According to r2SCAN+U, Li₃Mn₂In₃O₈ (lithium manganese indium oxide) (space group No. 160) has a largest atomic moment of 3.96 μB, a magnetisation of 0.00 T and a lead of parallel spins over the best other order of -186 meV per magnetic atom.
At the r2SCAN+rVV10 level, CsNa3O2 (space group P-3m1) shows a density of 3.58 g/cm³ and a cohesive energy of 2.97 eV/atom.